Fe3 P1 (Pnma) | GGA-PBE | volume: 11.4 Å³ per atom
Cs2HgPt2Se4 (Fmmm) | HSEsol | volume: 30.7 Å³ per atom
Bi1 O3 Rb2 (Cm) | r²SCAN | volume: 21.6 Å³ per atom
Cu4 Gd1 In1 (F-43m) | r2SCAN+rVV10 | volume: 15.4 Å³ per atom